{"formula": "Al2 Ga1 In1 N6 Sc2", "sg": "C2, No. 5", "case": "C2 site ordering, fraction of unlike pairs = 43%", "xc": "PBE", "remark": "doubtful: it includes the strain energy of another functional's geometry", "heat of formation [eV atom⁻¹]": -0.9}